{"formula": "Sr2Cu2IrO5", "sg": "P-1", "xc": "DFT (r2SCAN)", "volume [Å³ per atom]": 13.7}
{"formula": "monoclinic FeCoLi₄S₄", "sg": "Pc", "xc": "DFT (r2SCAN)", "volume [Å³ per atom]": 17.2}
{"formula": "trigonal PtMn₂O₆", "sg": "P3̄1m", "xc": "r²SCAN+U+rVV10", "volume [Å³ per atom]": 10.9}
{"formula": "tetragonal BiAu₂Pd₅Ca₂", "sg": "P4/mbm", "xc": "DFT (r2SCAN)", "volume [Å³ per atom]": 19.4}